1. TeMoO6 (P21/m, No. 11): DFT-PBEsol ⟨d⟩ from the Te site to its 5 NNs 1.902 Å